HSE06 on r2SCAN geometries predicts that a Ga atom (bonded to 5 O at 1.86 to 2.01 Å) in amorphous-phase InGaZnO₄ (pristine, quenched model 6) (remark: such values missed their lab check; a learned potential made the glass) has a gallium-71 quadrupolar coupling C_Q of 13.4 MHz.